DFT results

Na$_{4}$PbF$_{6}$ [Cmcm]
functional: DFT-r2SCAN
E above hull: 30 meV per atom
cohesive energy (E$_{coh}$): 3.94 eV/atom
theoretical density: 4.63 g/cm³
formation energy per atom including spin-orbit coupling: -2.780 eV/atom

CaCr$_{2}$(PO$_{4}$)$_{2}$ [P$\bar{1}$]
functional: r2SCAN+U
E above hull: 41 meV per atom
theoretical density: 3.46 g/cm³